First-principles data

Formula, Space group, Case, Theory, Remark, Result
hafnium dioxide, "Pca2_1, orthorhombic", "C substituting for O paired with N substituting for O, charge 0, at a 4-fold site of O, C1 symmetry, local vibrational mode: the only one, mainly a stretch of N-C", HSE06 at r2SCAN's lattice, "its lab check passed, but had no case like this", harmonic vibrational frequency 1026 cm⁻¹
low-cristobalite SiO2(101) (single-silanol coverage: 4.9 nm⁻²), -, "band of the O-O stretch of OH bonded to Hf and O (one mode per cell) at the reacting site after the step O-HfCl3* + H2O2 → O-HfCl2(OOH)* + HCl (earlier: HfCl4 binds at O-H and loses Cl as HCl), 1.6 nm² cell", DFT-PBEsol, such values missed their lab check in r2SCAN+rVV10; the product may have lower forms, harmonic frequency 891 cm⁻¹
otherwise H-saturated Si(111) surface, -, "band of the Si-H stretch of SiH bonded to three Si (one mode per cell) at the reacting site after the step BH3(g) → BH2* + H* (at two neighbouring top atoms (bare Si and bare Si)), 1.2 nm² cell", rev-vdW-DF2, the product may have lower forms, harmonic frequency 2073 cm⁻¹
β-Si3N4(0001) with no adsorbed species, -, "band of the rock of CH3 bonded to Si (the 2nd highest in wavenumber of 3 such; 3 modes per cell) at the reacting site after the step SiMe3(NMe2) → SiMe3* + NMe2*, 1.5 nm² cell", r2SCAN+rVV10, such values missed their lab check in r2SCAN+rVV10; the product may have lower forms, intensity-weighted band centre (harmonic) 826 cm⁻¹
Rh(111) with no preadsorbed species, -, "band of the antisymmetric Si-C stretch of CH3 bonded to Si (mixed with the rock of CH3 bonded to Si; 2 modes per cell) at the reacting site after the step SiMe3(NMe2) → SiMe3* + NMe2*, 1.0 nm² cell", r2SCAN+rVV10, such values missed their lab check in r2SCAN+rVV10; the product may have lower forms, intensity-weighted band centre (harmonic) 656 cm⁻¹; harmonic wavenumber ν̃ of the deuterated analogue (D instead of H) 513 cm⁻¹
alpha-aluminium oxide, "R-3c, rhombohedral", "Ga substituting for Al paired with N substituting for O, charge +4, C1 symmetry, local vibrational mode: the 2nd highest of 2, an asymmetric O-N-O stretch", PBEsol at r2SCAN's lattice, "its lab check passed, but had no case like this", harmonic vibrational frequency 927 cm⁻¹
"GaN(10-10), with one NH2 on each top Ga and one H on each top N", -, "band of the Ga-N stretch of NH bonded to Ga and Si (mixed with the Si-N stretch of NH bonded to Ga and Si; one mode per cell) at the reacting site after the step N-H* + SiMe3(NMe2) → N-SiMe3* + HNMe2, 1.0 nm² cell", rev-vdW-DF2, the product may have lower forms, harmonic frequency 481 cm⁻¹
bare Ir(111), -, "band of the umbrella of CH3 bonded to N (mixed with the antisymmetric deformation of CH3 bonded to N; 3 modes per cell) at the reacting site before the step NMe2* + H* → HNMe2 (earlier: HNMe2 dissociates at a bond to H), 1.0 nm² cell", DFT-PBEsol, such values missed their lab check in r2SCAN+rVV10, intensity-weighted band centre (harmonic) 1373 cm⁻¹
Ge(001)-2×1 surface without adsorbates, -, "band of the rock of BH2 bonded to two Ge (mixed with the bend of GeH bonded to B and two Ge; one mode per cell) at the reacting site after the step BH3(g) → BH2* + H* (at the two atoms of one dimer (bare Ge and bare Ge)), 2.6 nm² cell", rev-vdW-DF2, "other bonds also changed, which the equation doesn't show; the product may have lower forms", harmonic frequency 555 cm⁻¹
"Ru(0001), with a quarter layer of O in hcp hollows (2×2)", -, "band of the Hf-N stretch of N bonded to two C and Hf (mixed with the rock of CH3 bonded to N; the higher in wavenumber of 2 such; one mode per cell) at the reacting site after the step Hf(NMe2)4 → Hf(NMe2)3* + NMe2*, 1.0 nm² cell", rev-vdW-DF2, such values missed their lab check in r2SCAN+rVV10; the product may have lower forms, harmonic frequency 525 cm⁻¹